Calculated properties

- Ni_Si substitutional defect at the Σ5 (310)[001] symmetric tilt GB in CoSi$_2$ (fluorite), replacing the most tightly squeezed silicon atom, one solute atom for every 0.89 nm²: r2SCAN (remark: not checked against measurements) segregation energy from a substitutional site in bulk CoSi2 (negative if bound) 0.05 eV